DFT results

Q: What does optB88-vdW//rev-vdW-DF2 give for the cleavage of adsorbed NiCl2 to adsorbed NiCl plus adsorbed Cl on Ni-terminated δ-Ni2Si(100) (b < a < c) precovered to 22.9 Ni per nm² (1.05 nm² of surface per periodic cell) (remark: this method puts whole depositions too far uphill; a bond is so stretched that an adsorbate may be little more than its pieces; an adsorbed state may be short-lived; it may split as it lands)?
A: The reaction energy E_rxn, non-interacting separate adsorbates is -0.20 eV.

Task: estimate the PBEsol at r2SCAN's lattice result for the complex formed by a Ga self-interstitial and N-site P (Ga_i–P_N) in wurtzite GaN (P63mc, #186) (charge +1, C1 symmetry, local vibrational mode: the highest of 4 found about its light atoms, in a phonon gap) (remark: its lab check passed, but had no case like this).
Answer: harmonic frequency 470 1/cm

Task: estimate the optB88-vdW//rev-vdW-DF2 result for Al/Ru-terminated RuAl(110) with adsorbed H2 (remark: the same calculation in rev-vdW-DF2 missed its lab check).
Answer: adsorption energy ΔE_ads (exothermic negative) -0.69 eV

Task: estimate the r2SCAN on r2SCAN+rVV10 geometries result for Cl-substituted 2H-MoSe2 (P63/mmc, 6.25% of the Se sublattice, 2.0×10²¹ dopants/cm³) (no SOC, bulk layered, periodic neutral dopants at the undoped r2SCAN+rVV10 lattice constants, 3m site) (remark: the same calculation in HSE06 missed its lab check; another form is close in energy, and other methods may prefer it).
Answer: m*_opt (undoped host, rigid bands, same electron concentration) 0.781 mₑ and bare plasma energy for the same number of electrons in the rigid bands of the undoped host 1.89 eV

Task: estimate the DD-PBE0 on HSE06 geometries result for the complex formed by a vacant N site and Al-site Li (Va_N–Li_Al) in 2H-AlN (charge +2, spin 1/2, about Cs symmetry, nucleus: Al with 4 N at 1.87 to 1.88 Å, 1.88 Å from the atom with the most spin).
Answer: ²⁷Al nuclear quadrupole coupling constant (NQCC) -2.41 MHz and atomic spin population (Voronoi partitioning) 0.000 electrons

Task: estimate the PBEsol on HSE06 geometries result for the complex formed by O-site N and O-site N (N_O–N_O) in anatase (TiO2) (charge +1, spin 1/2, about Cs symmetry, nucleus: Ti with 4 O at 1.88 to 1.93 Å and 2 N at 1.93 to 2.09 Å, 2.09 Å from the atom with the most spin) (remark: hardly checked against measurements for such a metal; this charge is never the stable one; the orbital term is left out, and may be large).
Answer: ⁴⁷Ti anisotropic hyperfine coupling b (A∥ = a + 2b) 0.99 MHz

Q: What does one-shot HSE06 on r2SCAN+rVV10 orbitals and geometries give for an unsupported (010) nanosheet comprising 6 cationic layers of orthorhombic Pca21-HfO2 (polar axis c, 2×1 cell, bare, doped with 1 Al for Hf and 1 interstitial H per 53 Å² cell, dopants in the second cation layer at the face with the higher vacuum level before doping) (remark: the same calculation in r2SCAN+rVV10 missed its lab check)?
A: The energy change on moving Al from the slab center to the given site (negative if downhill) is -0.973 eV per Al.

Q: What does optB86b-vdW on r2SCAN geometries give for Re migration by the interstitial mechanism in NbN (P-6m2) (remark: not checked against measurements)?
A: The migration barrier within the (001) plane is 1.53 eV, the migration energy for three-dimensional diffusion is 2.10 eV and the highest saddle-point energy along the Re diffusion path relative to bulk Re is 13.67 eV.

Task: estimate the PBEsol on rescaled r2SCAN geometries result for a suspended (110)-oriented film, 1.91 nm in thickness, of cubic AlOs (Pm-3m, #221) (9-monolayer film, J ∥ [1-10], 300 K) (remark: not checked against measurements).
Answer: ballistic Landauer conductance per unit width at μ − EF = -0.2 eV 24.7 G₀/nm, ballistic Landauer conductance per unit width at μ − EF = -0.1 eV 24.0 G₀/nm, ballistic Landauer conductance per unit width at μ − EF = +0.1 eV 22.0 G₀/nm and ballistic Landauer conductance per unit width at μ − EF = +0.2 eV 20.7 G₀/nm

Task: estimate the PBEsol ΔSCF on r2SCAN geometries result for the complex formed by Ga-site Zn and As-site Te (Zn_Ga–Te_As) in CuAu-type GaInAs2 (In and Ga in alternate (001) planes (the real alloy is mostly random), charge 0, atom: In with 3 As at 2.60 to 2.61 Å and 1 Te at 2.83 Å, 2.8 Å from the defect) (remark: such values missed their lab check, which had only other elements; one k-point can split like atoms by about 0.3 eV).
Answer: In 3d core-electron binding energy shift (ΔCEBE) relative to the pristine lattice 0.18 eV

Q: What does hybrid DFT (HSE06) give for a Ga vacancy with added 2 H near the interface of Al2O3 on As-terminated In0.5Ga0.5As(001) (depth 5.4 Å in the In0.5Ga0.5As, upper As-terminated (001) face against Al2O3, interface 1) (remark: one site in one model; the defect moves or rebonds away from this site; not checked against measurements)?
A: The passivation energy referenced to molecular H2 (negative = exothermic, EF at mid-gap of In0.5Ga0.5As) is -0.49 eV.

Task: estimate the PBE0-D3(BJ)/SMD//B3LYP-D4 with no outer waters result for the aqueous conversion of [Hf(C4H2O4)(OH)2(H2O)5] (dodecahedral, singlet, ligand bound by 1 carboxyl O) to [Hf(C4H2O4)(OH)2(H2O)3] (capped trigonal prismatic, singlet, ligand bound by 2 carboxyl O) (balanced by liquid water; ligand, in any protonation state: maleate) (remark: not checked against measurements).
Answer: change in standard Gibbs free energy at 25 °C -19.2 kJ/mol

Task: estimate the DD-r2SCAN result for Al on Y's site in cubic Y2O3 (Ia-3) (on the Y site with 6 O neighbours at a mean 2.28 Å, net spin 1 μB at charge +1 and 0 μB at charge 0) (remark: such values missed their lab check).
Answer: photoluminescence linewidth at 0 K for recombination of a conduction-band electron with the defect in charge state +1 0.58 eV

Task: estimate the r2SCAN on r2SCAN+rVV10 geometries result for a free-standing (001) film of 6 cation layers cut from tetragonal (P42/nmc) Hf0.5Zr0.5O2 (indexed on a 3.6 × 3.6 × 5.2 Å cell, Hf and Zr in alternate planes, with 1 × (O replaced by NH) on each face per 26 Å² cell) (remark: not checked against measurements; the bare film is only metastable; it may have no barrier to the lower form; only metastable).
Answer: E(products) − E(reactants) per O replaced by NH when the bare slab reacts with NH3 and liberates H2O 1.072 eV

Q: What does optB86b-vdW on r2SCAN geometries give for dissolved Os in TaSi2 (P6222) (rich limits set by the pure elements or spontaneous vacancies, ignoring other compounds) (remark: the same calculation in r2SCAN missed its lab check; this route is in doubt)?
A: The equilibrium activation energy for diffusion by the Ta vacancy mechanism, relative to its most stable site (Ta-rich limit) is 8.49 eV and the activation energy for Ta-vacancy-mediated diffusion at equilibrium under Si-rich conditions, referenced to the most stable site is 7.07 eV.

Task: estimate the DFT (r2SCAN) result for Cl on Si's site near Si on Ti's site in hexagonal Ti5Si3 (P63/mcm, #193) (one Ti(4d) atom replaced) (remark: not checked against measurements; probably only metastable against splitting into two defects).
Answer: formation energy relative to that of off-center Cl on Ti's site, at the 4d Ti site -1.11 eV